Task: estimate the PBE0-D3(BJ)//ωB97X-D3(BJ) result for the gas-phase dissociative ionization e⁻ + SnMe2Cl2 → SnMe2Cl + Cl⁺ + 2 e⁻ (remark: not checked against measurements).
Answer: thermochemical threshold E_th(0 K) 16.98 eV

Q: What does r2SCAN-D4//ωB97X-D3(BJ) give for the gas-phase dissociative electron attachment e⁻ + 1,4-C6H4(NH2)2 → C6H6N⁻ (SMILES Nc1cc[c]cc1) + NH2 (parent molecule: 1,4-diaminobenzene) (remark: not checked against measurements)?
A: The thermochemical threshold E_th(0 K) is 3.36 eV.